Formula & Case & Functional & Remark & Result \\
\hline
lanthanum in place of an tantalum atom in amorphous Ta50N32O18 & mean over sites & DFT-r2SCAN & not checked against measurements; a learned potential made the glass; some hops differ from the host atom's; only 2 sites gave a value; sites were chosen for an easy hop of the host's atom & E_bind to an adjacent Ta vacancy (> 0 for attraction) 1.29 eV; vacancy-hop activation energy relative to Ta self-diffusion (migration barrier difference minus binding energy) -2.43 eV \\
lanthanum in place of an tantalum atom in amorphous TaN & mean over sites & PBEsol on r2SCAN geometries & not checked against measurements; a learned potential made the glass; some hops don't start from their lowest state; some hops differ from the host atom's; only 2 sites gave a value; sites were chosen for an easy hop of the host's atom & E_bind to an adjacent Ta vacancy (> 0 for attraction) 1.64 eV \\
Sn on Ta's site in amorphous Ta50Si20N30 & mean over sites & PBEsol on r2SCAN geometries & not checked against measurements; a learned potential made the glass; sites were chosen for an easy hop of the host's atom & E_bind to an adjacent Ta vacancy (> 0 for attraction) 0.57 eV \\
tin in place of an tantalum atom in amorphous Ta39Al14N47 & mean over sites & RPBE on r2SCAN geometries & not checked against measurements; a learned potential made the glass; some hops don't start from their lowest state; sites were chosen for an easy hop of the host's atom & E_bind to an adjacent Ta vacancy (> 0 for attraction) 0.08 eV; migration barrier into a neighboring Ta vacancy 0.55 eV; vacancy-hop activation energy relative to Ta self-diffusion (migration barrier difference minus binding energy) -0.97 eV \\
ruthenium in place of an tantalum atom in amorphous Ta50N32O18 & mean over sites & PBEsol on r2SCAN geometries & not checked against measurements; a learned potential made the glass; some hops differ from the host atom's; sites were chosen for an easy hop of the host's atom & E_bind to an adjacent Ta vacancy (> 0 for attraction) -0.50 eV \\
Nb on Ta's site in amorphous Ta50Si20N30 & mean over sites & PBEsol on r2SCAN geometries & not checked against measurements; a learned potential made the glass; sites were chosen for an easy hop of the host's atom & E_bind to an adjacent Ta vacancy (> 0 for attraction) -0.01 eV; migration barrier into a neighboring Ta vacancy 1.61 eV; vacancy-hop activation energy relative to Ta self-diffusion (migration barrier difference minus binding energy) -0.10 eV \\